With transition-state theory on rev-vdW-DF2//r2SCAN+rVV10, we obtain for the etch step (*O)3SiF + HF(g) → (*O)2SiF2 + *OH (HF breaking the Si-O back bond; biaxially strained by +4%) on α-cristobalite SiO₂(101) slab terminated by 4.9 single Si–OH groups per nm² of surface (in-plane cell area of 1.76 nm²) (remark: r2SCAN+rVV10 missed its lab check on barriers; a higher saddle may lie on the way) a common logarithm of the rate in s⁻¹ per empty site for crossing the barrier from the gas at 1 Torr and 250 °C of -4.9, a common logarithm of the rate in s⁻¹ per empty site for crossing the barrier from the gas at 1 Torr and 600 °C of -1.9, a base-10 logarithm of the first-order rate constant in s⁻¹ for reaction of the adsorbed reactant at 25 °C of -11.8, a base-10 logarithm of the first-order rate constant in s⁻¹ for reaction of the adsorbed reactant at 250 °C of -1.3 and a base-10 logarithm of the first-order rate constant in s⁻¹ for reaction of the adsorbed reactant at 600 °C of 4.3. With transition-state theory on RPBE//r2SCAN+rVV10, we obtain for the etch step Br2(g) → Br (on a further H) + Br (on the site's own Ge and its neighbour Ge), with the surface's Ge-Ge (the named bond) and Ge-Ge and Ge-H parted, which frees HBr (the first reaction of Br2 near the Ge-Ge back bond of (*Ge)(*GeH)GeBr2; once the site has reacted with 1 HBr) on Ge(110), with one H on each top Ge atom (1.36 nm² cell) (remark: r2SCAN+rVV10 missed its lab check on barriers; a lower path may exist; another bond may react more easily) a log10 of the pseudo-first-order rate constant in s⁻¹ per free site, from the gas at 1 Torr and 25 °C of -7.0, a log10 of the pseudo-first-order rate constant in s⁻¹ per free site, from the gas at 1 Torr and 250 °C of -3.0 and a log10 of the pseudo-first-order rate constant in s⁻¹ per free site, from the gas at 1 Torr and 600 °C of -0.7.